Task: estimate the PET-OMat-S (machine-learned potential) result for Co<sub>2</sub>Fe<sub>3</sub>Mn<sub>2</sub>Pt in C2/m, no. 12 (uniaxially strained by +1.2% along [001]).
Answer: volume 13 Å^3/atom

Q: What does HISS give for sodium uranate(V) in Pm-3m, no. 221?
A: The total magnetic moment per atom is 0.2 μB per atom.

Task: estimate the DFT (r2SCAN) result for Al<sub>2</sub>FeHf<sub>2</sub>Ir<sub>2</sub>Ni in P-4m2, no. 115.
Answer: volume 15 Å^3/atom

Q: What does DD-r2SCANH give for AsCsNaRb in P6<sub>3</sub>mc, no. 186?
A: The theoretical smallest valence-to-conduction band gap at the same k-point is 1.129 eV.

Task: estimate the hybrid DFT (HSE06) result for K2PdBr3Cl in Amm2.
Answer: density 3.207 g/cc, mean nearest-neighbour distance 2.653 Å, unit cell dimension a 4.332 Å, length of lattice vector b 10.25 Å, lattice parameter c 10.73 Å and average distance from the Br site to its first coordination shell 2.443 Å

Q: What does hybrid DFT (HSE06) give for Cu4Al5 in P-1?
A: The volume is 14 Å^3/atom.

Task: estimate the MN12-SX result for F<sub>6</sub>Fr<sub>2</sub>Ni in Fm-3m, no. 225.
Answer: onset of the high-absorption region (α ≥ 10/μm) 5.730 eV, reflectivity at 589 nm 4.787 %, index of refraction at 589 nm 1.560, imaginary part of the refractive index at 589 nm 0.000, index of refraction at 193 nm 1.141 and imaginary part of the refractive index at 193 nm 0.370

Task: estimate the DFT (r2SCAN) result for MoNbSi in Pnma, no. 62.
Answer: unit cell dimension a 6.802 Å, length of lattice vector b 3.386 Å, lattice parameter c 8.067 Å, density 7.756 g/cc, mean nearest-neighbour distance 2.524 Å and shortest Mo nearest-neighbour distance 2.474 Å

Q: What does PET-OMat-S (machine-learned potential) give for strontium aluminum tantalate in P4/mmm, no. 123 (P4/mmm-type order, 67% pairs of dissimilar atoms)?
A: The volume is 12 Å^3/atom.

Q: What does DFT (r2SCAN) give for ordered InSb<sub>0.2</sub>As<sub>0.8</sub> in I4/mmm, no. 139?
A: The E<sub>form</sub> is -0.1 eV/atom.

Task: estimate the DFT (PBEsol) result for strontium nickelate in P6<sub>3</sub>mc, no. 186 (remark: without LO-TO splitting).
Answer: highest phonon wavenumber at q = 0 (without LO–TO splitting) 671 cm⁻¹

Q: What does DFT (r2SCAN) give for Fe<sub>3</sub>V in I4/mmm, no. 139 (constrained to the VPt<sub>3</sub> lattice) (remark: doubtful)?
A: The mean nearest-neighbour distance is 2.730 Å and the average distance from the Fe site to its 12 nearest neighbors is 2.752 Å.

Q: What does hybrid DFT (HSE06) give for elpasolite cesium sodium scandium chloride (constrained to the Cs<sub>2</sub>NaTbCl<sub>6</sub> lattice)?
A: The theoretical electronic band gap is 5.5 eV.

Task: estimate the DFT (LDA) result for PbCdTe2 in P3m1.
Answer: theoretical smallest valence-to-conduction band gap at the same k-point 1.133 eV

Q: What does PET-OMAD-S (machine-learned potential) give for HfZrSn2As2 in P4mm?
A: The E<sub>form</sub> is -0.6 eV/atom.

Task: estimate the PET-OMat-S (machine-learned potential) result for HfLuN<sub>2</sub> in R-3m, no. 166.
Answer: single-crystal elastic constant C44 167.8 GPa, Poisson's ratio (Voigt–Reuss–Hill average) 0.209, polycrystalline longitudinal elastic wave velocity v<sub>l</sub> 5.738 km s⁻¹, polycrystalline transverse sound velocity 3.479 km s⁻¹ and θ<sub>D</sub> from the mean sound velocity 494.7 K